Simulation summary

1. FeGa (P6/mmm): HISS N(E) within ~0.2 eV of EF 0.242 states/eV per atom, spin polarization ratio near the Fermi energy -25.49 %, highest spin moment of any atom 2.838 μB
2. Pb4CdSTe4 (R-3m): MS-PBEl theoretical band gap 0.5 eV
3. Cs2SbOF5 (I4mm): MS-PBEl average electron effective mass 0.95 m₀
4. CsLiSnF6 (P312): MVS (remark: doubtful) hole effective mass (harmonic mean over directions) 3.242 m₀
5. CsRbNa2BrCl3 (Cm): HSE ΔHf -1.9 eV per atom
6. Zr3VO (Pm-3m): SCAN+rVV10 average volume per atom 17 Å³/atom
7. Sr5MgSeS5 (Cm): HISS (remark: doubtful: it includes the strain energy of another functional's geometry) mixing enthalpy with respect to C2/m Sr5MgS6 and C2/m Sr5MgSe6 4.098 meV/atom
8. PbSn4SeTe4 (I4mm): r²SCAN (remark: without LO-TO splitting) highest phonon wavenumber at q = 0 (without LO–TO splitting) 148 cm⁻¹
9. FeCo3Ni2 (P2/m): PET-OMat-S (machine-learned potential) (remark: without LO-TO splitting) highest phonon wavenumber at q = 0 (without LO–TO splitting) 278 cm⁻¹
10. Hf2ZrGa3Al6 (Fmmm), pressurized to 2 GPa: GGA-PBEsol N(E) within ~0.4 eV of EF 0.310 states/eV per atom
11. MgCdC2N4 (R-3m), superlattice with a 1 + 1 repeat: PET-OMat-S (machine-learned potential) elastic constant C44 15.48 GPa, ν (Hill average) 0.353
12. BaInAs (P3m1): r²SCAN ΔHf -0.9 eV per atom